DFT results

D023 ZrAl3 by r²SCAN (remark: doubtful) => density of states within about 0.4 eV of the Fermi level 0.233 states/eV per atom
beryllium cobalt silicide BeCo2Si [Fm-3m], neutral Be monovacancy, supercell of 32 atoms by PBE (remark: doubtful) => density of states within about 0.4 eV of the Fermi level 0.332 states/eV per atom
Si3CGe2 [P3m1], P on the Ge site (site 1 of 2), substituted fraction x = 1/8 by GFN1-xTB (tight binding) => density of states within about 0.4 eV of the Fermi level 0.128 states/eV per atom
lanthanum rhodium silicide LaRhSi3 [I4mm] by PBEsol => density of states within about 0.4 eV of the Fermi level 0.337 states/eV per atom